{"compound": "Al3As2Sb", "space_group": "Immm", "method": "r2SCAN", "formation energy [eV/atom]": -0.15}
{"compound": "AgSbSr", "space_group": "P-6m2", "method": "PET-MAD-S 1.6 (machine-learned potential)", "formation energy [eV/atom]": -0.86}
{"compound": "In4S4SeTe", "space_group": "C2/m", "method": "r2SCAN", "remark": "doubtful: it includes the strain energy of another functional's geometry", "formation energy [eV/atom]": -0.21}
{"compound": "CuY4Zn", "space_group": "P4/mmm", "method": "MACE-MPA-0 (machine-learned potential)", "formation energy [eV/atom]": -0.18}